Na5Fe2OsO8 (space group P-1) | r2SCAN | maximum magnetic moment on an individual atom: 3.83 μ_B | volume magnetization μ$_{0M}$: 0.47 T